First-principles data

| crystal | system | functional | remark | result |
|---|---|---|---|---|
| interstitial fluorine in amorphous indium gallium oxide (In:Ga = 2:1) | fluoride site at q = -1, bond lengths F–Ga 1.87 Å and F–In 2.24 Å, EF at the CBM, referenced to ½F2 | HSE06 (relaxed in HSE06) | a learned potential made the glass; not checked against measurements; one site in one model | formation energy (charge -1) -2.84 eV |
| gas-phase dissociation Al(CH2Ph)Cl2 → Al(CH2Ph)Cl + Cl | - | B2GP-PLYP-D3(BJ)//ωB97X-D3(BJ) | not checked against measurements | bond dissociation energy at 0 K 5.01 eV |
| gaseous AlMe2(iPr) | name: isopropyldimethylaluminium | ωB97M-V//ωB97X-D3(BJ) | - | change in the cation's energy on relaxing from the neutral's geometry -0.91 eV |
| dissociation of adsorbed Si2H6 into 2 adsorbed SiH3 on the Si-terminated tetragonal WSi2(112) surface | - | r2SCAN+rVV10//rev-vdW-DF2 | not checked against measurements | reaction energy (each species adsorbed separately) -1.55 eV |